First-principles data

gaseous ClO, name: chlorine monoxide by G0W0@ωB97X-D3(BJ)//ωB97X-D3(BJ) (remark: not checked against measurements) -> negative of the energy of occupied level 1 relative to vacuum, counted from the highest, degenerate levels grouped 11.0 eV, negative of the energy of occupied level 2 relative to vacuum, counted from the highest, degenerate levels grouped 11.5 eV, negative of the energy of occupied level 3 relative to vacuum, counted from the highest, degenerate levels grouped 12.4 eV, negative of the energy of occupied level 4 relative to vacuum, counted from the highest, degenerate levels grouped 14.6 eV, negative of the energy of occupied level 5 relative to vacuum, counted from the highest, degenerate levels grouped 15.6 eV, negative of the energy of occupied level 6 relative to vacuum, counted from the highest, degenerate levels grouped 15.9 eV
gaseous HfCl(NH2), name: amidochlorohafnium by G0W0@ωB97X-D3(BJ)//ωB97X-D3(BJ) (remark: not checked against measurements; the spin-orbit correction may lower a closed shell slightly too much) -> negative of the energy of occupied level 1 relative to vacuum, counted from the highest, degenerate levels grouped 7.1 eV, negative of the energy of occupied level 2 relative to vacuum, counted from the highest, degenerate levels grouped 10.5 eV, negative of the energy of occupied level 3 relative to vacuum, counted from the highest, degenerate levels grouped 11.8 eV, negative of the energy of occupied level 4 relative to vacuum, counted from the highest, degenerate levels grouped 12.5 eV, negative of the energy of occupied level 5 relative to vacuum, counted from the highest, degenerate levels grouped 14.1 eV, negative of the energy of occupied level 6 relative to vacuum, counted from the highest, degenerate levels grouped 16.8 eV
gaseous Mo(CO)5(thf), name: pentacarbonyl(tetrahydrofuran)molybdenum by G0W0@ωB97X-D3(BJ)//ωB97X-D3(BJ) (remark: not checked against measurements) -> negative of the energy of occupied level 1 relative to vacuum, counted from the highest, degenerate levels grouped 7.3 eV, negative of the energy of occupied level 2 relative to vacuum, counted from the highest, degenerate levels grouped 7.7 eV, negative of the energy of occupied level 3 relative to vacuum, counted from the highest, degenerate levels grouped 11.2 eV, negative of the energy of occupied level 4 relative to vacuum, counted from the highest, degenerate levels grouped 12.9 eV, negative of the energy of occupied level 5 relative to vacuum, counted from the highest, degenerate levels grouped 13.1 eV, negative of the energy of occupied level 6 relative to vacuum, counted from the highest, degenerate levels grouped 13.2 eV
gaseous SiCl3(OPh), name: trichloro(phenoxy)silane by G0W0@ωB97X-D3(BJ)//ωB97X-D3(BJ) -> negative of the energy of occupied level 1 relative to vacuum, counted from the highest, degenerate levels grouped 9.2 eV, negative of the energy of occupied level 2 relative to vacuum, counted from the highest, degenerate levels grouped 9.6 eV, negative of the energy of occupied level 3 relative to vacuum, counted from the highest, degenerate levels grouped 11.7 eV, negative of the energy of occupied level 4 relative to vacuum, counted from the highest, degenerate levels grouped 11.9 eV, negative of the energy of occupied level 5 relative to vacuum, counted from the highest, degenerate levels grouped 12.2 eV, negative of the energy of occupied level 6 relative to vacuum, counted from the highest, degenerate levels grouped 12.5 eV
gaseous SnH3Ph, name: trihydrido(phenyl)tin by G0W0@ωB97X-D3(BJ)//ωB97X-D3(BJ) -> negative of the energy of occupied level 1 relative to vacuum, counted from the highest, degenerate levels grouped 9.3 eV
gaseous Hf(NH2)3(NMe2), name: triamido(dimethylamido)hafnium by G0W0@ωB97X-D3(BJ)//ωB97X-D3(BJ) (remark: not checked against measurements) -> negative of the energy of occupied level 1 relative to vacuum, counted from the highest, degenerate levels grouped 8.3 eV, negative of the energy of occupied level 2 relative to vacuum, counted from the highest, degenerate levels grouped 9.1 eV, negative of the energy of occupied level 3 relative to vacuum, counted from the highest, degenerate levels grouped 9.6 eV, negative of the energy of occupied level 4 relative to vacuum, counted from the highest, degenerate levels grouped 11.1 eV, negative of the energy of occupied level 5 relative to vacuum, counted from the highest, degenerate levels grouped 12.3 eV, negative of the energy of occupied level 6 relative to vacuum, counted from the highest, degenerate levels grouped 12.9 eV
gaseous IrCl2(NH2), name: amidodichloroiridium by G0W0@ωB97X-D3(BJ)//ωB97X-D3(BJ) (remark: not checked against measurements) -> negative of the energy of occupied level 1 relative to vacuum, counted from the highest, degenerate levels grouped 8.6 eV, negative of the energy of occupied level 2 relative to vacuum, counted from the highest, degenerate levels grouped 8.7 eV, negative of the energy of occupied level 3 relative to vacuum, counted from the highest, degenerate levels grouped 9.3 eV, negative of the energy of occupied level 4 relative to vacuum, counted from the highest, degenerate levels grouped 11.3 eV, negative of the energy of occupied level 5 relative to vacuum, counted from the highest, degenerate levels grouped 12.2 eV, negative of the energy of occupied level 6 relative to vacuum, counted from the highest, degenerate levels grouped 12.2 eV
gaseous Co(CO)2(NO)(CNMe), name: dicarbonyl(methyl isocyanide)(nitrosyl)cobalt by G0W0@ωB97X-D3(BJ)//ωB97X-D3(BJ) (remark: not checked against measurements; spin-contaminated) -> negative of the energy of occupied level 1 relative to vacuum, counted from the highest, degenerate levels grouped 7.5 eV, negative of the energy of occupied level 2 relative to vacuum, counted from the highest, degenerate levels grouped 7.6 eV, negative of the energy of occupied level 3 relative to vacuum, counted from the highest, degenerate levels grouped 7.7 eV, negative of the energy of occupied level 4 relative to vacuum, counted from the highest, degenerate levels grouped 8.3 eV, negative of the energy of occupied level 5 relative to vacuum, counted from the highest, degenerate levels grouped 8.4 eV, negative of the energy of occupied level 6 relative to vacuum, counted from the highest, degenerate levels grouped 9.3 eV
gaseous SiF3(NHtBu), name: (tert-butylamino)trifluorosilane by G0W0@ωB97X-D3(BJ)//ωB97X-D3(BJ) -> negative of the energy of occupied level 1 relative to vacuum, counted from the highest, degenerate levels grouped 10.1 eV, negative of the energy of occupied level 2 relative to vacuum, counted from the highest, degenerate levels grouped 12.3 eV, negative of the energy of occupied level 3 relative to vacuum, counted from the highest, degenerate levels grouped 12.7 eV, negative of the energy of occupied level 4 relative to vacuum, counted from the highest, degenerate levels grouped 13.4 eV, negative of the energy of occupied level 5 relative to vacuum, counted from the highest, degenerate levels grouped 13.6 eV, negative of the energy of occupied level 6 relative to vacuum, counted from the highest, degenerate levels grouped 14.0 eV
gaseous GaEt2, name: diethylgallium by G0W0@ωB97X-D3(BJ)//ωB97X-D3(BJ) (remark: not checked against measurements) -> negative of the energy of occupied level 1 relative to vacuum, counted from the highest, degenerate levels grouped 6.9 eV, negative of the energy of occupied level 2 relative to vacuum, counted from the highest, degenerate levels grouped 8.9 eV, negative of the energy of occupied level 3 relative to vacuum, counted from the highest, degenerate levels grouped 9.4 eV, negative of the energy of occupied level 4 relative to vacuum, counted from the highest, degenerate levels grouped 11.9 eV, negative of the energy of occupied level 5 relative to vacuum, counted from the highest, degenerate levels grouped 12.4 eV, negative of the energy of occupied level 6 relative to vacuum, counted from the highest, degenerate levels grouped 12.8 eV
gaseous YBr2(NH2), name: amidodibromoyttrium by G0W0@ωB97X-D3(BJ)//ωB97X-D3(BJ) (remark: not checked against measurements) -> negative of the energy of occupied level 1 relative to vacuum, counted from the highest, degenerate levels grouped 10.1 eV, negative of the energy of occupied level 2 relative to vacuum, counted from the highest, degenerate levels grouped 10.6 eV, negative of the energy of occupied level 3 relative to vacuum, counted from the highest, degenerate levels grouped 10.8 eV, negative of the energy of occupied level 4 relative to vacuum, counted from the highest, degenerate levels grouped 11.1 eV, negative of the energy of occupied level 5 relative to vacuum, counted from the highest, degenerate levels grouped 11.6 eV, negative of the energy of occupied level 6 relative to vacuum, counted from the highest, degenerate levels grouped 13.0 eV
gaseous MoCp2(NH2)2, name: diamidobis(cyclopentadienyl)molybdenum by G0W0@ωB97X-D3(BJ)//ωB97X-D3(BJ) (remark: not checked against measurements) -> negative of the energy of occupied level 1 relative to vacuum, counted from the highest, degenerate levels grouped 6.3 eV, negative of the energy of occupied level 2 relative to vacuum, counted from the highest, degenerate levels grouped 7.3 eV, negative of the energy of occupied level 3 relative to vacuum, counted from the highest, degenerate levels grouped 9.0 eV, negative of the energy of occupied level 4 relative to vacuum, counted from the highest, degenerate levels grouped 9.7 eV, negative of the energy of occupied level 5 relative to vacuum, counted from the highest, degenerate levels grouped 9.8 eV, negative of the energy of occupied level 6 relative to vacuum, counted from the highest, degenerate levels grouped 10.1 eV